Computed values

Ca3 Cu2 Zn3 in Cmcm, No. 63 / DFT (r2SCAN) / imaginary part of the interband dielectric function at 0.5 eV: 96 / imaginary part of the interband dielectric function at 0.75 eV: 57 / imaginary part of the interband dielectric function at 1 eV: 41 / imaginary part of the interband dielectric function at 1.25 eV: 26 / imaginary part of the interband dielectric function at 1.5 eV: 19 / imaginary part of the interband dielectric function at 2 eV: 13
Ba2PdSn2 in C2/m / DFT (r2SCAN) / imaginary part of the interband dielectric function at 0.5 eV: 15 / imaginary part of the interband dielectric function at 0.75 eV: 18 / imaginary part of the interband dielectric function at 1 eV: 15 / imaginary part of the interband dielectric function at 1.25 eV: 18 / imaginary part of the interband dielectric function at 1.5 eV: 18 / imaginary part of the interband dielectric function at 2 eV: 16
ordered RhSb$_{0.25}$As$_{0.75}$ in Pm, No. 6 / DFT (r2SCAN) / imaginary part of the interband dielectric function at 0.5 eV: 42 / imaginary part of the interband dielectric function at 0.75 eV: 36 / imaginary part of the interband dielectric function at 1 eV: 26 / imaginary part of the interband dielectric function at 1.25 eV: 21 / imaginary part of the interband dielectric function at 1.5 eV: 19 / imaginary part of the interband dielectric function at 2 eV: 22
Cu3 Fe4 Mg1 O12 in Im$\bar{3}$, No. 204 / r²SCAN+U / imaginary part of the interband dielectric function at 0.5 eV: 14 / imaginary part of the interband dielectric function at 0.75 eV: 8.9 / imaginary part of the interband dielectric function at 1 eV: 13 / imaginary part of the interband dielectric function at 1.25 eV: 12 / imaginary part of the interband dielectric function at 1.5 eV: 7.7 / imaginary part of the interband dielectric function at 2 eV: 6.1
Pd1 S6 Ta2 in C2/m, No. 12 / r²SCAN+rVV10 / imaginary part of the interband dielectric function at 0.5 eV: 9.7 / imaginary part of the interband dielectric function at 0.75 eV: 3.5 / imaginary part of the interband dielectric function at 1 eV: 11 / imaginary part of the interband dielectric function at 1.25 eV: 4.4 / imaginary part of the interband dielectric function at 1.5 eV: 4.2 / imaginary part of the interband dielectric function at 2 eV: 5.4
Al3 Zn4 in C2/m, No. 12 / DFT (r2SCAN) / imaginary part of the interband dielectric function at 3 eV: 9.6 / imaginary part of the interband dielectric function at 5 eV: 1.7
DyCo6Ge6 in P6/mmm / DFT (r2SCAN) / imaginary part of the interband dielectric function at 0.5 eV: 65 / imaginary part of the interband dielectric function at 0.75 eV: 56 / imaginary part of the interband dielectric function at 1 eV: 39 / imaginary part of the interband dielectric function at 1.25 eV: 30 / imaginary part of the interband dielectric function at 1.5 eV: 24 / imaginary part of the interband dielectric function at 2 eV: 16
Au5 Pt1 in Cmmm, No. 65 / DFT (r2SCAN) / imaginary part of the interband dielectric function at 0.5 eV: 44 / imaginary part of the interband dielectric function at 0.75 eV: 24 / imaginary part of the interband dielectric function at 1 eV: 22 / imaginary part of the interband dielectric function at 1.25 eV: 15 / imaginary part of the interband dielectric function at 1.5 eV: 15 / imaginary part of the interband dielectric function at 2 eV: 12